Calculated properties

Within harmonic transition-state theory on optB88-vdW//rev-vdW-DF2, HCOOH(ads) → COOH(ads) + H(ads) on Mo(110) at a Cl precoverage of 8.9 nm⁻² (1.12 nm² surface supercell) (remark: the same calculation in rev-vdW-DF2 missed its lab check on clean surfaces' barriers; the layer rearranges into a higher form than its reference, and a lower one may exist) is found to have a log10 of the forward rate coefficient in s⁻¹ at 200 °C of -2.9, a log10 of the forward rate coefficient in s⁻¹ at 300 °C of -0.7, a log10 of the forward rate coefficient in s⁻¹ at 400 °C of 0.9, a log10 of the backward rate constant in site⁻¹ s⁻¹ at 300 °C and unit coverages of 4.4 and a decadic logarithm of the reactive sticking coefficient at 300 °C in the absence of blocking by the layer of -13.3.
the surface step CH2C(CH2)CH2O* + O* → CH2C(CH2)CHO* + OH* on the (10-11) face of ruthenium was studied in harmonic transition-state theory on rev-vdW-DF2 (remark: this method missed its lab check on barriers), where its log₁₀(k1/s⁻¹), forward step, per site with θ = 1 for each adsorbed reactant, T = 200 °C equals -2.4, its log₁₀(k1/s⁻¹), forward step, per site with θ = 1 for each adsorbed reactant, T = 300 °C equals 0.3, its log₁₀(k1/s⁻¹), forward step, per site with θ = 1 for each adsorbed reactant, T = 400 °C equals 2.2 and its log10 of the backward rate constant in site⁻¹ s⁻¹ at 300 °C and unit coverages equals -0.4.